compound  symmetry  case  theory  remark  result
triclinic Cs3LiTi7O16  P1, #1  vanadium on the Li site  r²SCAN with HSE06 band edges  further charges may be stable  Ec − ε(0/+) 0.05 eV
AuSbO4  C2/c  -  r²SCAN  -  Vzz(Au) 14.5 ×10²¹ V/m²; electric field gradient asymmetry η at the gold nucleus 0.32; magnitude of the Au quadrupole coupling constant 191 MHz; max. NQR freq. (Au) 97.2 MHz